Calculated properties

Compound	Symmetry	System	Method	Result
intermetallic HfIrRh2	P4/mmm, tetragonal	Rh_Hf^× center, 32-atom cell	r2SCAN	density of states N(E) averaged over approximately EF ± 0.4 eV 0.781 states/eV per atom
intermetallic RhSn2	I4/mcm, tetragonal	Ag_Rh center, 1 in 8	HSE06	density of states N(E) averaged over approximately EF ± 0.4 eV 0.305 states/eV per atom
Fe2Si (iron silicide)	P-3m1, trigonal	Cu_Fe center (next to 3 Fe and 5 Si), 1 in 24	PBEsol	density of states N(E) averaged over approximately EF ± 0.4 eV 0.684 states/eV per atom; spin polarisation in the vicinity of the Fermi level 16.12 %; cell spin magnetic moment 23.21 Bohr magnetons; maximum local spin moment 2.557 Bohr magnetons
Ti9VSi6 (titanium vanadium silicide)	P312, trigonal	v_Ti^× center (site 2 of 4), 32-atom cell	r²SCAN+rVV10	density of states N(E) averaged over approximately EF ± 0.4 eV 0.629 states/eV per atom
intermetallic Nb2CoPt	P4/mmm, tetragonal	Co_Pt^× center, 32-atom cell	r2SCAN	density of states N(E) averaged over approximately EF ± 0.4 eV 0.806 states/eV per atom
Pd2SnP (palladium tin phosphide)	Pnma, orthorhombic	-	MS-B86bl	density of states N(E) averaged over approximately EF ± 0.4 eV 0.284 states/eV per atom
intermetallic TaW5Mo6	Immm, orthorhombic	V_Mo^× center (next to 2 Ta and 6 W), 24-atom cell	r²SCAN+SOC	density of states N(E) averaged over approximately EF ± 0.4 eV 0.477 states/eV per atom
ordered LaAu2In0.5Ga1.5	P-4m2, tetragonal	La_i^× center, 30-atom cell	r2SCAN	density of states N(E) averaged over approximately EF ± 0.4 eV 0.441 states/eV per atom
W2TiMoS8 (tungsten titanium molybdenum sulfide)	P3m1, trigonal	W_Ti^× center, 48-atom cell	r²SCAN+D3(BJ)	density of states N(E) averaged over approximately EF ± 0.4 eV 0.168 states/eV per atom
intermetallic InBi	Cmce, orthorhombic	V_In^× center, 32-atom cell	PBEsol	density of states N(E) averaged over approximately EF ± 0.4 eV 0.557 states/eV per atom
Nb2Pt3	C2/m	Au substituting for Pt (next to 8 Nb and 4 Pt), 1 in 21	PBEsol	density of states N(E) averaged over approximately EF ± 0.4 eV 0.621 states/eV per atom
Zn3Al2Sn3N8 (zinc aluminum tin nitride)	Pm, monoclinic	V_Al^× center (site 2 of 2), 32-atom cell	HSE06	density of states N(E) averaged over approximately EF ± 0.4 eV 0.176 states/eV per atom
MgAu5As (magnesium gold arsenide)	P4/mmm, tetragonal	V_Au^× center (10-fold site), 28-atom cell	HSE06	density of states N(E) averaged over approximately EF ± 0.4 eV 0.325 states/eV per atom
Mg3WRh4	I4/mmm	neutral Rh vacancy, 32-atom cell	PBEsol	density of states N(E) averaged over approximately EF ± 0.4 eV 0.458 states/eV per atom
intermetallic Y2Rh3Cu	R-3m, rhombohedral	Au_Cu center, 12.5% Au	r2SCAN	density of states N(E) averaged over approximately EF ± 0.4 eV 0.699 states/eV per atom
BaMg2AgSi (barium magnesium silver silicide)	Fmm2, orthorhombic	-	PBEsol	density of states N(E) averaged over approximately EF ± 0.4 eV 0.450 states/eV per atom